crystal; system; functional; remark; molar enthalpy of reaction, Δ_rH_m, at 298 K [kJ mol⁻¹]; ΔS_rxn at 298 K and 1 bar [J/(mol K)]
gas-phase reaction RhCp(cod) + NH3 → Rh(NH2)(cod) + CpH; cod: 1,5-cyclooctadiene; PBE0-D3(BJ); not checked against measurements; 206.6; 35